Computed values

Calculations on a (100)-oriented surface of Zr₅NbC₅ in C2/m (film 14.7 angstroms in thickness) with HSE06 yield a calculated band gap of 0.00 eV.
With r²SCAN, we obtain for a neutral Sc vacancy in Mg4ScZn5 in P4/mmm (40-atom cell) a mean outward shift of the defect site's first shell of neighbours of -0.379 Å and a largest shift of a host atom of 0.383 Å.